{"formula": "orthorhombic Cd₃SSeTe", "sg": "#44", "case": "neutral Cd vacancy (VCd) (next to 2 S and 2 Se), 30-atom cell, from the pure elements", "xc": "LDA", "remark": "doubtful: it includes the strain energy of another functional's geometry", "ΔEf [eV]": 3.53}
{"formula": "orthorhombic Ga₃P₂As", "sg": "#44", "xc": "LDA", "ΔEf [eV per atom]": -0.37}